[HSE12s] ZrWSi (P-62m): calculated E_g = 0.00 eV
[optB88-vdW] TiPtSSe3 (#6) (remark: without LO-TO splitting): top zone-centre optical mode = 403 cm⁻¹
[HSE06] Fe3Rh4Ge (#123), at 8 GPa: lowest optical-branch frequency at the BZ center (negative for an imaginary mode) = 108.2 cm⁻¹
[PET-OMat-S (machine-learned potential)] Ca2AuGa (#225): G_VRH = 14.52 GPa, VRH Young's modulus = 39.04 GPa, stiffness matrix element C11 = 48.25 GPa, stiffness matrix element C12 = 38.47 GPa, stiffness matrix element C44 = 28.89 GPa, Poisson's ratio (Hill) = 0.344
[LDA] Mg2GaSi (#38), -2.25% uniaxial strain along [100]: volume = 18.2 Å^3/atom
[OFR2] Au4Cr (#87) (remark: not the ground state): net spin moment = 0.78 μB per atom
[WC] Cs4Br2IClF4 (#38) (remark: doubtful: it includes the strain energy of another functional's geometry): formation energy per atom = -1.89 eV/atom
[PBEsol] Zr2WIn (#123): formation energy per atom = -0.17 eV/atom
[PBEsol+U] Be2HgZnSe4 (P3m1): calculated smallest valence-to-conduction band gap at the same k-point = 0.495 eV
[LDA] SnPb (#123): incompressibility = 57 GPa
[PBEsol] ordered ZnS0.5Se0.5 (#160) (remark: without LO-TO splitting): top zone-centre optical mode = 301 cm⁻¹
[PET-OMat-S (machine-learned potential)] CrAgTe4 (#10) (remark: not the ground state): lowest optical-branch frequency at the BZ center (negative for an imaginary mode) = 44.97 cm⁻¹